| formula | method | remark | formation energy relative to CH₄(g), H₂O(g) and H₂(g) [eV] |
|---|---|---|---|
| CH3CH2C(C)(O)CHCC adsorbed on Ru(10-15) | optB88-vdW//rev-vdW-DF2 | the same calculation in rev-vdW-DF2 missed its lab check | 5.68 |